Simulation summary

Crystal, System, Method, Remark, Result
Ga dangling bond (backed by two As and one O) with added NH2 near the interface of Al2O3 on Ga-terminated GaAs(001), "0.7 Å beneath interface 1 in GaAs, upper cation-terminated (001) GaAs–Al2O3 interface", HISS, "one site in one model; the site was built around H, so may be tight; a lower structure may be missing; the passivant also bonds to other atoms; not checked against measurements", "binding energy (positive if bound) relative to a free NH2 radical, charge 0 before and after 3.93 eV; energy released on binding a free NH2 radical, E_F at the VBM of GaAs 2.53 eV; E_bind (gas-phase NH2 radical reference, >0 = bound), E_F at midgap of GaAs 3.34 eV; NH2 dissociation energy to the free NH2 radical, Fermi level at the conduction-band edge of GaAs 3.57 eV"
"As dangling bond (backed by one As, one Ga and one In) with added NH2 near the interface of Al2O3 on As-terminated In0.5Ga0.5As(001)", "interface 2: In0.5Ga0.5As(001)/Al2O3, lower In0.5Ga0.5As face, As termination, 1.3 Å into In0.5Ga0.5As", HISS, "one site in one model; the site was built around H, so may be tight; a lower structure may be missing; the passivant also bonds to other atoms; the defect moves or rebonds away from this site; its depth differs with its charge; not checked against measurements", "binding energy (positive if bound) relative to a free NH2 radical, charge -1 before and after 1.99 eV"